Simulation summary

Compound  Space group  Functional  Result
Sn2SiGe3  Imm2  DFT-r2SCAN  cell volume per atom 26 Å3/atom
Ba2ScSnO6  Fm-3m, No. 225  WC  electronic DOS in a window of about ±0.2 eV centered on the Fermi energy 0.781 states/eV per atom
CaRu2SiGe  I4mm, No. 107  SevenNet-l3i5 (machine-learned potential)  lowest optical phonon frequency at Γ (imaginary shown as negative) 118.1 cm^-1
MgY2ScAs  P4/mmm, No. 123  HISS  single-crystal elastic constant C33 140.9 GPa; single-crystal elastic constant C44 29.46 GPa; ν_H 0.228; longitudinal wave velocity of the polycrystalline aggregate 5.552 km/s; speed of sound (shear waves, polycrystal) 3.295 km/s; Debye temperature from elastic constants 350.1 K
NaAgHgSiSeTe3  P1, No. 1  DFT-PBEsol  Hill shear modulus 10.38 GPa; Hill-averaged Young's modulus 26.63 GPa; highest Gamma-point phonon wavenumber of the calculated cell 398.8 cm^-1; ν_H 0.284; longitudinal wave velocity of the polycrystalline aggregate 2.427 km/s; speed of sound (shear waves, polycrystal) 1.334 km/s
Tl6WO12  R-3, No. 148  DFT-PBEsol  cell volume per atom 14 Å3/atom
Nb2WMo2  I4/mmm  DFT-PBEsol  electronic DOS in a window of about ±0.2 eV centered on the Fermi energy 0.526 states/eV per atom; Hill shear modulus 99.77 GPa; Hill-averaged Young's modulus 263.9 GPa; single-crystal elastic constant C11 429.3 GPa; single-crystal elastic constant C12 160.6 GPa; single-crystal elastic constant C13 157.9 GPa
Sc2TiGaO  P4/mmm, No. 123  DFT-HSE06  lowest optical phonon frequency at Γ (imaginary shown as negative) 127.8 cm^-1